DFT results

r²SCAN predicts that Pd in place of Ti at the interface of TiSi(101) on Si(001) (1.69×10¹⁴ per cm²) (remark: another sort of site lies lower; a lone dopant may differ; an idealized interface; this method failed its lab check) has an energy to transfer the dopant from the TiSi interior to the interface of -0.05 eV and an n-type SBH modulation by the interfacial dopant, relative to the undoped contact of 0.00 eV.

HSE06 gives Al in place of Ge at the interface of GaAs on Ge(110) (1.46×10¹⁴ per cm²) an energy change on moving the impurity from bulk germanium to the interface of -0.21 eV.

HSE06 gives Te in place of As at the interface of NiAl(001) on GaAs(001) (1.56×10¹⁴ per cm²) (remark: the reference site may not be converged; a lone dopant may differ; an idealized interface; the same calculation in r2SCAN failed its lab check on Si and Ge) an energy to transfer the dopant from the GaAs interior to the interface of -1.25 eV.

r²SCAN gives H as an interstitial at the interface of Si0.5Ge0.5 on Si(111) (1.95×10¹⁴ per cm²) (remark: the alloy is an ordered stand-in) an energy change on moving the impurity from bulk silicon to the interface of 0.01 eV, an energy to transfer the dopant from the Si0.5Ge0.5 interior to the interface of -0.02 eV and a ΔE for impurity transfer (bulk Si → bulk Si0.5Ge0.5) of 0.03 eV.

r²SCAN gives P substituting for Si at the NiSi2(110)/Si(110) interface (0.8×10¹⁴ per cm²) (remark: a nearly equal site gives another shift; an idealized interface; this method failed its lab check) an energy change on moving the impurity from bulk silicon to the interface of -0.51 eV, an energy to transfer the dopant from the NiSi2 interior to the interface of -0.81 eV and an n-type SBH modulation by the interfacial dopant, relative to the undoped contact of -0.15 eV.

r²SCAN predicts that Co substituting for Ni at the NiSi2(001)/Si(001) interface (0.84×10¹⁴ per cm²) (remark: an idealized interface; this method failed its lab check) has an energy to transfer the dopant from the NiSi2 interior to the interface of 0.17 eV and an n-type SBH modulation by the interfacial dopant, relative to the undoped contact of 0.00 eV.

r²SCAN gives H_i at the Si/Si0.75Ge0.25(001) heterointerface (1.66×10¹⁴ per cm²) (remark: the alloy is an ordered stand-in) an energy to transfer the dopant from the Si0.75Ge0.25 interior to the interface of -0.05 eV, an energy change on moving the impurity from bulk silicon to the interface of 0.00 eV and a partition energy ΔE (in Si − in Si0.75Ge0.25) of -0.05 eV.

r²SCAN gives In_Ge at the GaAs/Ge(001) heterointerface (0.78×10¹⁴ per cm²) an energy change on moving the impurity from bulk germanium to the interface of -0.64 eV.

r²SCAN predicts that interstitial chlorine at a graded SiO2/Si(001) interface (1.69×10¹⁴ per cm²) (remark: another sort of site lies lower; a lone dopant may differ; an idealized interface; this method failed its lab check) has an energy change on moving the impurity from bulk silicon to the interface of -2.32 eV and an electron potential energy step due to the dopant, SiO2 side minus Si side of -0.34 eV.

r²SCAN gives P_Ge or P_Si substitutional defect at the Ti5Si3(0001)/Si0.5Ge0.5(111) interface (0.63×10¹⁴ per cm²) (remark: another sort of site lies lower; the contact is strongly strained; the reference site may not be converged; an idealized interface; this method failed its lab check) an energy to transfer the dopant from the Si0.5Ge0.5 interior to the interface of -1.98 eV and an energy to transfer the dopant from the Ti5Si3 interior to the interface of -0.74 eV.

HSE06 gives Ti_Ni substitutional defect at the interface between NiSi(100) and Si(111) (1.3×10¹⁴ per cm²) (remark: another sort of site lies lower; the contact is strongly strained; an idealized interface; the same calculation in r2SCAN failed its lab check) an energy to transfer the dopant from the NiSi interior to the interface of -0.61 eV.

r²SCAN gives interstitial H at the sevenfold CoSi2(001)/Si(001) interface (1.69×10¹⁴ per cm²) (remark: the contact is strongly strained; an idealized interface; this method failed its lab check) an energy change on moving the impurity from bulk silicon to the interface of -1.91 eV, an energy to transfer the dopant from the CoSi2 interior to the interface of -0.99 eV and a ΔE for impurity transfer (bulk Si → bulk CoSi2) of -0.92 eV.

r²SCAN gives Sb_Si substitutional impurity at the ZrSi2(010)∥Si(001) interface (1.69×10¹⁴ per cm²) (remark: the contact is strongly strained; an idealized interface; this method failed its lab check) an energy change on moving the impurity from bulk silicon to the interface of -0.63 eV, an energy to transfer the dopant from the ZrSi2 interior to the interface of 0.42 eV and a ΔE for impurity transfer (bulk Si → bulk ZrSi2) of -1.05 eV.

r²SCAN predicts that Al_Si substitutional impurity at the MoSi2(110)∥Si(111) interface (1.95×10¹⁴ per cm²) (remark: the contact is strongly strained; an idealized interface; this method failed its lab check) has an energy change on moving the impurity from bulk silicon to the interface of -1.09 eV, an energy to transfer the dopant from the MoSi2 interior to the interface of -0.17 eV and a ΔE for impurity transfer (bulk Si → bulk MoSi2) of -0.92 eV.

r²SCAN gives interstitial sodium at the interface of GaAs grown on (001)-oriented germanium (0.78×10¹⁴ per cm²) an energy change on moving the impurity from bulk germanium to the interface of -0.06 eV and an energy to transfer the dopant from the GaAs interior to the interface of -0.16 eV.

r²SCAN gives O interstitial at the C54-TiSi2(010)/Si(001) interface (1.35×10¹⁴ per cm²) (remark: the contact is strongly strained; an idealized interface; this method failed its lab check) an energy change on moving the impurity from bulk silicon to the interface of -0.70 eV, a dopant segregation energy, C54 TiSi2 bulk to interface of -1.93 eV and a dopant transfer energy from bulk Si to bulk C54-TiSi2 of 1.23 eV.

r²SCAN predicts that substitutional Sc on the Ti site at the C49-TiSi2(021)/Si(110) interface (1.19×10¹⁴ per cm²) (remark: the contact is strongly strained; an idealized interface; this method failed its lab check) has an E_seg (bulk C49-TiSi2 → interface) of -0.82 eV.

HSE06 gives Au(001)/InP(001) interface with Be on the In site (1.43×10¹⁴ per cm²) (remark: the reference site may not be converged; an idealized interface; the same calculation in r2SCAN failed its lab check on Si and Ge) an energy to transfer the dopant from the InP interior to the interface of -0.72 eV.

r²SCAN predicts that N substituting for Si at the NiSi2(001)/Si(001) interface (0.84×10¹⁴ per cm²) (remark: another sort of site lies lower; a nearly equal site gives another shift; an idealized interface; this method failed its lab check) has an energy change on moving the impurity from bulk silicon to the interface of -0.58 eV, an energy to transfer the dopant from the NiSi2 interior to the interface of -1.18 eV and an n-type SBH modulation by the interfacial dopant, relative to the undoped contact of 0.07 eV.

HSE06 gives F as an interstitial at the interface of NiSi0.5Ge0.5(10-1) on Si0.5Ge0.5(111) (1.88×10¹⁴ per cm²) (remark: another sort of site lies lower; a lone dopant may differ; an idealized interface; the same calculation in r2SCAN failed its lab check) an energy to transfer the dopant from the Si0.5Ge0.5 interior to the interface of -1.40 eV, an energy to transfer the dopant from the NiSi0.5Ge0.5 interior to the interface of -2.62 eV, a dopant energy in bulk NiSi0.5Ge0.5 relative to bulk Si0.5Ge0.5 of 1.22 eV and an n-type SBH modulation by the interfacial dopant, relative to the undoped contact of 0.30 eV.

HSE06 predicts that Mo_Ti at the TiC(111)/4H-SiC(000-1) interface (3.05×10¹⁴ per cm²) (remark: an idealized interface; the same calculation in r2SCAN failed its lab check on Si and Ge) has an energy to transfer the dopant from the TiC interior to the interface of 0.05 eV and an n-type SBH modulation by the interfacial dopant, relative to the undoped contact of 0.23 eV.

HSE06 gives Bi in place of P at the interface of In0.5Al0.5P on In0.5Ga0.5P(001) (1.55×10¹⁴ per cm²) an energy to transfer the dopant from the In0.5Ga0.5P interior to the interface of 0.00 eV, an energy to transfer the dopant from the In0.5Al0.5P interior to the interface of -0.19 eV, a dopant energy in bulk In0.5Al0.5P relative to bulk In0.5Ga0.5P of 0.20 eV and a change in the band discontinuities ΔE_v and ΔE_c (In0.5Al0.5P minus In0.5Ga0.5P) of 0.00 eV.

r²SCAN predicts that Al substituting for Si at the NiSi2(110)/Si(110) interface (1.59×10¹⁴ per cm²) (remark: the reference site may not be converged; an idealized interface; this method failed its lab check) has an energy change on moving the impurity from bulk silicon to the interface of -1.87 eV, an energy to transfer the dopant from the NiSi2 interior to the interface of 0.05 eV and a ΔE for impurity transfer (bulk Si → bulk NiSi2) of -1.92 eV.

HSE06 gives a substitutional Mg impurity (Ge or Si site) at the Ge-on-Si(110) interface (1.59×10¹⁴ per cm²) an energy change on moving the impurity from bulk silicon to the interface of -1.02 eV, an energy change on moving the impurity from bulk germanium to the interface of 0.07 eV and a partition energy ΔE_part (in Ge relative to in Si) of -1.09 eV.